Relaxed structures from a DFT study of interstitial Zn at the As core of the Lomer edge dislocation in GaAs (F-43m)

They can include metastable forms and reference structures, such as a clean host or a free molecule. Learned potentials proposed many of the starting structures, and made any amorphous part.

The defect in the dipole's cell (As280Ga280Zn), relaxed in r2SCAN:
561
Lattice="19.9079 -20.1493 -2.0116 19.9108 20.1493 1.9971 0 0 16.0337" pbc="T T T"
Ga 19.972 -17.99 -0.01
As 22.06 -16.557 -0.009
As 18.104 -16.487 -0.013
Ga 24.429 -12.286 -0.012
Ga 20.443 -12.243 -0.01
Ga 16.545 -12.141 -0.007
Ga 12.63 -11.98 -0.006
As 26.506 -10.892 -0.015
As 18.531 -10.753 -0.008
As 22.454 -10.809 -0.011
As 10.614 -10.676 -0.005
As 14.637 -10.679 -0.006
Ga 8.633 -6.678 -0.003
Ga 12.596 -6.677 -0.005
Ga 16.494 -6.566 -0.006
Ga 20.361 -6.476 -0.009
Ga 24.368 -6.471 -0.012
Ga 28.451 -6.394 -0.025
Ga 32.577 -6.381 -0.02
As 10.614 -5.364 -0.004
As 6.729 -5.226 -0.004
As 14.501 -5.226 -0.005
As 18.349 -5.038 -0.008
As 22.31 -5.027 -0.008
As 26.344 -4.978 -0.011
As 34.7 -4.978 -0.021
As 30.506 -4.884 -0.037
Ga 9.4 -1.24 -0.005
Ga 11.833 -1.241 -0.005
Ga 5.561 -0.822 -0.003
Ga 15.672 -0.823 -0.007
Ga 1.554 -0.737 -0.004
Ga 19.682 -0.742 -0.009
Ga 23.713 -0.697 -0.011
Ga 37.357 -0.669 -0.029
Ga 27.783 -0.606 -0.021
Ga 33.287 -0.594 -0.042
Ga 30.42 -3.325 1.921
As 19.592 -19.386 1.997
Ga 18.305 -15.079 1.996
Ga 22.266 -15.135 1.996
As 20.34 -13.662 1.996
As 24.351 -13.735 1.995
As 16.478 -13.517 1.998
Ga 18.526 -9.361 1.997
Ga 22.448 -9.367 1.994
Ga 26.486 -9.406 1.989
Ga 10.614 -9.335 2
Ga 14.624 -9.335 1.998
As 8.606 -8.02 2.001
As 12.622 -8.019 1.999
As 16.574 -7.934 1.998
As 20.465 -7.9 1.995
As 24.456 -7.931 1.993
As 28.496 -7.894 1.98
Ga 10.616 -4.032 2
Ga 6.851 -3.866 2
Ga 14.383 -3.866 1.999
Ga 18.149 -3.626 1.996
Ga 22.106 -3.597 1.996
Ga 26.171 -3.52 1.989
Ga 34.921 -3.491 1.955
As 8.794 -2.513 2
As 12.439 -2.515 2
As 5.132 -2.213 2.003
As 16.103 -2.214 1.997
As 20.033 -2.146 1.997
As 24.026 -2.115 1.996
As 37.054 -2.08 1.98
As 28.138 -1.996 1.991
As 32.87 -2.006 2.007
Ga 8.189 1.909 2.001
Ga 13.047 1.908 1.998
Ga 4.066 2.102 2.002
Ga 17.174 2.097 1.996
Ga 21.184 2.147 1.995
Ga 25.113 2.218 1.993
Ga 35.965 2.248 1.977
Ga 28.794 2.677 1.994
Ga 32.263 2.683 1.99
As 10.617 3.105 1.999
As 6.248 3.468 2.001
As 14.989 3.465 1.998
As 19.092 3.583 1.997
As 23.056 3.644 1.994
As 26.77 3.929 1.994
As 34.286 3.938 1.989
As 30.526 4.277 1.991
Ga 8.595 7.708 1.996
Ga 12.632 7.711 1.998
Ga 16.714 7.856 1.995
Ga 20.703 7.897 1.995
Ga 24.596 8.005 1.994
Ga 28.511 8.167 1.993
As 10.609 9.229 1.991
As 14.635 9.252 1.991
As 18.689 9.332 1.994
As 22.61 9.394 1.995
As 26.503 9.467 1.994
Ga 24.646 13.583 1.994
Ga 16.77 13.679 1.99
Ga 20.778 13.673 1.996
As 18.829 15.124 1.996
As 22.79 15.111 1.996
Ga 19.972 -17.989 4.003
As 22.061 -16.556 4.001
As 18.104 -16.486 4.006
Ga 24.43 -12.284 4
Ga 20.443 -12.243 4.001
Ga 16.545 -12.141 4.003
Ga 12.63 -11.98 4.003
As 26.507 -10.888 3.999
As 18.531 -10.753 4.002
As 22.454 -10.809 3.999
As 10.614 -10.676 4.004
As 14.637 -10.679 4.002
Ga 8.634 -6.679 4.005
Ga 12.595 -6.678 4.003
Ga 16.49 -6.567 4.002
Ga 20.352 -6.479 4
Ga 24.349 -6.475 3.999
Ga 32.57 -6.506 3.997
Ga 28.385 -6.428 3.998
As 10.614 -5.364 4.004
As 6.731 -5.226 4.005
As 14.498 -5.226 4.003
As 18.344 -5.037 4.001
As 22.296 -5.028 4
As 26.314 -4.973 3.998
As 34.724 -4.99 3.997
As 30.488 -4.845 3.997
Zn 32.626 -3.561 3.993
Ga 9.402 -1.24 4.004
Ga 11.834 -1.242 4.004
Ga 5.567 -0.821 4.007
Ga 15.671 -0.823 4.002
Ga 1.567 -0.734 4.008
Ga 19.678 -0.741 4.001
Ga 23.708 -0.693 4
Ga 37.369 -0.668 3.994
Ga 27.766 -0.597 3.998
Ga 33.342 -0.542 3.994
As 7.76 0.53 4.006
As 13.477 0.529 4.003
As 3.697 0.7 4.008
As 17.545 0.696 4.001
As 21.571 0.748 4
As 25.59 0.838 4
As 35.511 0.885 3.994
As 29.28 1.336 3.997
As 31.776 1.35 3.997
Ga 10.616 4.629 4.004
Ga 6.405 4.909 4.006
Ga 14.829 4.906 4.002
Ga 18.882 5.005 4.001
Ga 22.845 5.057 4
Ga 26.679 5.303 3.998
Ga 34.374 5.307 3.996
Ga 30.527 5.574 3.997
As 8.581 6.21 4.004
As 12.65 6.209 4.003
As 16.794 6.408 4.002
As 20.808 6.477 4.001
As 24.664 6.628 3.999
As 28.516 6.833 3.998
As 32.536 6.836 3.996
Ga 10.599 10.72 3.995
Ga 14.646 10.731 3.995
Ga 18.695 10.774 3.999
Ga 22.613 10.787 3.999
Ga 26.516 10.812 3.998
As 12.622 12.229 3.968
As 16.68 12.207 3.99
As 20.673 12.249 4
As 24.565 12.214 3.998
Ga 22.998 16.524 3.999
Ga 19.045 16.562 3.994
As 21.118 18.009 4.001
As 19.58 -19.386 6.01
Ga 18.305 -15.078 6.012
Ga 22.265 -15.136 6.006
As 20.339 -13.662 6.007
As 24.35 -13.736 6.004
As 16.478 -13.515 6.008
Ga 18.526 -9.361 6.007
Ga 22.449 -9.365 6.004
Ga 26.485 -9.407 6.008
Ga 10.614 -9.334 6.008
Ga 14.624 -9.334 6.007
As 8.605 -8.019 6.009
As 12.622 -8.018 6.007
As 16.574 -7.934 6.007
As 20.464 -7.9 6.005
As 24.456 -7.93 6.005
As 28.495 -7.895 6.016
Ga 10.616 -4.033 6.008
Ga 6.851 -3.866 6.01
Ga 14.383 -3.867 6.008
Ga 18.149 -3.626 6.005
Ga 22.106 -3.597 6.004
Ga 26.17 -3.518 6.007
Ga 34.924 -3.49 6.039
As 8.794 -2.513 6.008
As 12.439 -2.515 6.009
As 5.132 -2.213 6.011
As 16.102 -2.214 6.006
As 20.032 -2.146 6.005
As 24.026 -2.114 6.003
As 37.055 -2.079 6.009
As 28.138 -1.996 6.004
As 32.872 -2.008 5.979
Ga 8.189 1.91 6.011
Ga 13.046 1.908 6.007
Ga 4.066 2.102 6.013
Ga 17.174 2.098 6.006
Ga 21.183 2.147 6.006
Ga 25.112 2.218 6.007
Ga 35.965 2.248 6.011
Ga 28.793 2.678 6.001
Ga 32.262 2.683 6.003
As 10.617 3.105 6.009
As 6.248 3.468 6.011
As 14.988 3.466 6.007
As 19.091 3.583 6.006
As 23.055 3.644 6.007
As 26.769 3.93 6.003
As 34.286 3.937 6.002
As 30.526 4.277 6.003
Ga 8.595 7.711 6.01
Ga 12.631 7.709 6.008
Ga 16.712 7.859 6.007
Ga 20.702 7.898 6.005
Ga 24.596 8.005 6.003
Ga 28.51 8.167 6.002
As 10.611 9.231 6.009
As 14.63 9.255 6.008
As 18.688 9.334 6.006
As 22.61 9.394 6.004
As 26.503 9.468 6.003
Ga 16.828 13.636 6.006
Ga 24.65 13.582 6.003
Ga 20.786 13.672 6.005
As 18.843 15.135 6.006
As 22.796 15.113 6.004
Ga 30.423 -3.324 6.072
Ga 19.964 -17.99 8.016
As 22.055 -16.558 8.011
As 18.093 -16.492 8.016
Ga 24.429 -12.286 8.01
Ga 20.444 -12.24 8.01
Ga 16.544 -12.139 8.012
Ga 12.63 -11.978 8.012
As 26.506 -10.892 8.012
As 18.531 -10.752 8.011
As 22.455 -10.807 8.009
As 10.614 -10.675 8.013
As 14.636 -10.678 8.011
Ga 8.633 -6.678 8.014
Ga 12.596 -6.677 8.012
Ga 16.494 -6.566 8.011
Ga 20.361 -6.476 8.009
Ga 24.369 -6.47 8.009
Ga 28.451 -6.394 8.021
Ga 32.577 -6.38 8.013
As 10.614 -5.364 8.013
As 6.729 -5.226 8.014
As 14.501 -5.226 8.012
As 18.349 -5.037 8.009
As 22.31 -5.027 8.008
As 26.345 -4.978 8.007
As 34.7 -4.978 8.014
As 30.505 -4.885 8.03
Ga 9.4 -1.24 8.013
Ga 11.832 -1.241 8.013
Ga 5.561 -0.822 8.016
Ga 15.672 -0.823 8.011
Ga 1.554 -0.737 8.018
Ga 19.682 -0.742 8.01
Ga 23.712 -0.696 8.011
Ga 37.358 -0.668 8.019
Ga 27.782 -0.606 8.016
Ga 33.286 -0.597 8.031
As 7.756 0.529 8.015
As 13.477 0.528 8.011
As 3.688 0.698 8.017
As 17.547 0.695 8.009
As 21.575 0.746 8.009
As 25.599 0.829 8.012
As 35.472 0.856 8.011
As 29.276 1.34 8.006
As 31.768 1.337 8.002
Ga 10.616 4.629 8.014
Ga 6.404 4.909 8.016
Ga 14.83 4.906 8.012
Ga 18.882 5.006 8.011
Ga 22.845 5.057 8.011
Ga 26.679 5.303 8.007
Ga 34.374 5.308 8.007
Ga 30.526 5.576 8.007
As 8.581 6.21 8.015
As 12.65 6.209 8.014
As 16.794 6.408 8.012
As 20.809 6.478 8.011
As 24.664 6.628 8.008
As 28.515 6.835 8.008
As 32.535 6.837 8.006
Ga 10.598 10.72 8.022
Ga 14.646 10.731 8.02
Ga 18.694 10.775 8.013
Ga 22.613 10.787 8.008
Ga 26.515 10.813 8.007
As 12.622 12.229 8.049
As 16.679 12.208 8.023
As 20.673 12.249 8.01
As 24.565 12.214 8.008
Ga 22.998 16.524 8.01
Ga 19.045 16.561 8.017
As 21.118 18.008 8.008
As 19.56 -19.397 10.014
Ga 18.307 -15.075 10.013
Ga 22.264 -15.135 10.013
As 20.341 -13.659 10.013
As 24.349 -13.738 10.012
As 16.477 -13.516 10.015
Ga 18.528 -9.359 10.015
Ga 22.452 -9.363 10.013
Ga 26.492 -9.402 10.016
Ga 10.614 -9.333 10.017
Ga 14.625 -9.333 10.015
As 8.605 -8.019 10.018
As 12.622 -8.018 10.016
As 16.576 -7.933 10.015
As 20.467 -7.899 10.013
As 24.461 -7.93 10.013
As 28.502 -7.891 10.017
Ga 10.615 -4.032 10.017
Ga 6.846 -3.865 10.018
Ga 14.385 -3.866 10.016
Ga 18.155 -3.626 10.013
Ga 22.124 -3.596 10.012
Ga 26.213 -3.52 10.011
Ga 34.831 -3.516 10.015
Ga 30.517 -3.37 10.017
As 8.791 -2.514 10.017
As 12.438 -2.515 10.017
As 5.123 -2.214 10.019
As 16.106 -2.215 10.014
As 20.043 -2.148 10.013
As 24.051 -2.118 10.012
As 36.997 -2.109 10.006
As 28.212 -2.022 10.009
As 32.823 -2.029 10.011
Ga 8.186 1.908 10.019
Ga 13.047 1.908 10.016
Ga 4.06 2.1 10.022
Ga 17.175 2.097 10.014
Ga 21.186 2.146 10.014
Ga 25.119 2.211 10.017
Ga 35.949 2.228 10.016
Ga 28.793 2.68 10.01
Ga 32.263 2.679 10.003
As 10.616 3.104 10.018
As 6.245 3.467 10.019
As 14.989 3.465 10.016
As 19.093 3.582 10.015
As 23.06 3.64 10.015
As 26.768 3.93 10.012
As 34.286 3.934 10.01
As 30.528 4.276 10.01
Ga 8.594 7.708 10.022
Ga 12.632 7.711 10.018
Ga 16.713 7.857 10.018
Ga 20.702 7.899 10.015
Ga 24.596 8.005 10.012
Ga 28.51 8.169 10.011
As 10.609 9.229 10.026
As 14.635 9.253 10.024
As 18.688 9.333 10.018
As 22.61 9.394 10.013
As 26.502 9.468 10.012
Ga 24.646 13.583 10.012
Ga 16.771 13.679 10.024
Ga 20.778 13.673 10.015
As 18.83 15.124 10.015
As 22.79 15.111 10.013
Ga 19.963 -17.99 12.012
As 22.054 -16.559 12.014
As 18.092 -16.492 12.01
Ga 24.43 -12.286 12.016
Ga 20.445 -12.24 12.017
Ga 16.544 -12.139 12.018
Ga 12.63 -11.978 12.02
As 26.507 -10.894 12.015
As 18.531 -10.752 12.018
As 22.456 -10.808 12.016
As 10.614 -10.675 12.021
As 14.637 -10.678 12.019
Ga 8.633 -6.678 12.022
Ga 12.596 -6.676 12.02
Ga 16.495 -6.565 12.019
Ga 20.364 -6.475 12.017
Ga 24.374 -6.469 12.015
Ga 28.463 -6.384 12.015
Ga 32.583 -6.382 12.013
As 10.614 -5.364 12.021
As 6.728 -5.226 12.022
As 14.501 -5.226 12.02
As 18.351 -5.037 12.018
As 22.314 -5.028 12.017
As 26.352 -4.977 12.015
As 34.695 -4.977 12.013
As 30.521 -4.862 12.014
Ga 9.399 -1.24 12.021
Ga 11.832 -1.241 12.021
Ga 5.556 -0.823 12.023
Ga 15.674 -0.823 12.018
Ga 1.543 -0.739 12.024
Ga 19.687 -0.743 12.017
Ga 23.723 -0.698 12.016
Ga 37.327 -0.691 12.012
Ga 27.815 -0.62 12.014
Ga 33.233 -0.623 12.012
As 7.752 0.528 12.023
As 13.478 0.528 12.019
As 3.681 0.695 12.024
As 17.55 0.694 12.017
As 21.581 0.744 12.017
As 25.617 0.818 12.016
As 35.437 0.828 12.01
As 29.283 1.342 12.014
As 31.774 1.345 12.013
Ga 10.617 4.628 12.022
Ga 6.403 4.907 12.024
Ga 14.83 4.906 12.02
Ga 18.883 5.004 12.019
Ga 22.845 5.055 12.017
Ga 26.679 5.304 12.015
Ga 34.372 5.308 12.012
Ga 30.527 5.576 12.014
As 8.581 6.207 12.024
As 12.651 6.208 12.022
As 16.795 6.406 12.021
As 20.81 6.476 12.018
As 24.663 6.629 12.016
As 28.516 6.835 12.015
As 32.535 6.838 12.013
Ga 10.616 10.743 12.024
Ga 14.644 10.75 12.024
Ga 18.691 10.78 12.021
Ga 22.613 10.788 12.017
Ga 26.515 10.814 12.016
As 16.681 12.215 12.023
As 20.673 12.249 12.019
As 24.564 12.215 12.016
As 12.633 12.267 12.024
Ga 22.984 16.525 12.018
Ga 19.014 16.559 12.02
As 21.098 18.004 12.017
As 19.579 -19.386 14.017
Ga 18.305 -15.079 14.014
Ga 22.264 -15.137 14.019
As 20.339 -13.663 14.018
As 24.349 -13.738 14.018
As 16.478 -13.516 14.022
Ga 18.528 -9.36 14.022
Ga 22.452 -9.364 14.019
Ga 26.492 -9.403 14.015
Ga 10.614 -9.334 14.025
Ga 14.625 -9.334 14.023
As 8.606 -8.019 14.026
As 12.622 -8.018 14.024
As 16.576 -7.934 14.023
As 20.467 -7.899 14.021
As 24.461 -7.93 14.018
As 28.501 -7.892 14.012
Ga 10.615 -4.032 14.025
Ga 6.846 -3.865 14.026
Ga 14.385 -3.866 14.024
Ga 18.155 -3.625 14.022
Ga 22.124 -3.596 14.021
Ga 26.213 -3.521 14.018
Ga 34.831 -3.516 14.011
Ga 30.517 -3.368 14.01
As 8.791 -2.514 14.025
As 12.438 -2.515 14.025
As 5.123 -2.214 14.028
As 16.106 -2.214 14.023
As 20.043 -2.148 14.022
As 24.051 -2.118 14.021
As 36.996 -2.109 14.017
As 28.212 -2.022 14.02
As 32.824 -2.029 14.013
Ga 8.186 1.908 14.026
Ga 13.047 1.907 14.023
Ga 4.06 2.099 14.027
Ga 17.176 2.096 14.021
Ga 21.187 2.145 14.02
Ga 25.119 2.21 14.016
Ga 35.949 2.228 14.004
Ga 28.793 2.68 14.019
Ga 32.263 2.68 14.022
As 10.617 3.103 14.025
As 6.244 3.465 14.026
As 14.99 3.464 14.023
As 19.094 3.581 14.022
As 23.061 3.639 14.019
As 26.768 3.93 14.018
As 34.285 3.934 14.015
As 30.528 4.276 14.017
Ga 8.6 7.713 14.026
Ga 12.633 7.713 14.025
Ga 16.712 7.861 14.023
Ga 20.702 7.899 14.021
Ga 24.597 8.005 14.02
Ga 28.51 8.169 14.019
As 10.617 9.236 14.025
As 14.632 9.257 14.024
As 18.689 9.333 14.023
As 22.61 9.393 14.021
As 26.503 9.468 14.02
Ga 24.645 13.584 14.02
Ga 16.766 13.681 14.024
Ga 20.775 13.675 14.022
As 18.825 15.124 14.023
As 22.788 15.112 14.021
As 7.755 0.529 16.031
As 13.478 0.528 16.028
As 3.688 0.698 16.032
As 17.548 0.695 16.026
As 21.576 0.746 16.025
As 25.6 0.828 16.021
As 35.472 0.857 16.01
As 29.278 1.34 16.022
As 31.77 1.339 16.024
Ga 10.617 4.628 16.028
Ga 6.404 4.907 16.029
Ga 14.83 4.906 16.027
Ga 18.884 5.004 16.025
Ga 22.846 5.056 16.023
Ga 26.68 5.302 16.023
Ga 34.374 5.308 16.018
Ga 30.526 5.576 16.02
As 8.581 6.207 16.027
As 12.651 6.208 16.027
As 16.796 6.405 16.025
As 20.81 6.476 16.024
As 24.664 6.628 16.024
As 28.515 6.834 16.022
As 32.536 6.837 16.02
Ga 10.615 10.742 16.027
Ga 14.643 10.75 16.025
Ga 18.691 10.78 16.025
Ga 22.613 10.788 16.024
Ga 26.515 10.813 16.024
As 16.681 12.215 16.025
As 20.672 12.249 16.025
As 24.565 12.215 16.024
As 12.632 12.267 16.026
Ga 22.984 16.525 16.025
Ga 19.014 16.559 16.026
As 21.097 18.004 16.026
